compound, space group, case, method, result
ScPt3Al2, #123, on the lattice of ScIr3Al2, r²SCAN, electronic DOS in a window of about ±0.2 eV centered on the Fermi energy 0.370 states/eV per atom; intraband plasma frequency ω_p (isotropic average) 6.807 eV; intraband plasma frequency ω_p (E ∥ ab) 7.498 eV; Drude plasma energy ħω_p along the c axis 5.152 eV; ρ_0λ averaged over transport directions 9.350 10⁻¹⁶ Ω m²; resistivity–mean free path product in the basal plane 7.564 10⁻¹⁶ Ω m²
Ca3MgPBiI2, #6, -, GGA-PBEsol, minimum optical phonon frequency ω_min at the Γ point (imaginary modes negative) 48.14 cm-1
CaHgI2, #166, -, GGA-PBEsol, average volume per atom 40 Å^3/atom
InGa3PSb3, #156, -1% uniaxial strain along [1-100], r²SCAN, unit-cell edge length a 4.254 Å; lattice constant c 14.21 Å; density 5.334 g cm⁻³; mean NN distance 2.595 Å; distance from antimony to the closest atom in its first coordination shell 2.624 Å; maximum first-shell bond length around antimony 2.741 Å
Ti3Fe3Ir3InGa2, #44, -, r²SCAN+rVV10, formation enthalpy -0.5 eV per atom
InSbO4, I-4, -, DD-r²SCANH, calculated lowest direct bandgap 6.138 eV
Ca2TaN3, #15, -, LDA, reciprocal of the direction-averaged inverse hole effective mass 0.521 m_0
Ru7Pt, #187, -, r²SCAN+SOC, electronic DOS in a window of about ±0.2 eV centered on the Fermi energy 0.835 states/eV per atom